We ran r²SCAN+rVV10 on HF adsorbed on the α-quartz SiO2 (0001) surface (9.7 geminal silanols nm⁻²) (adsorbed without dissociation, 0.70/nm²) and found that its shortest F-H···O hydrogen bond length, from adsorbate H to acceptor O is 1.51 Å and its largest Δr(F–H) upon adsorption is 0.052 Å.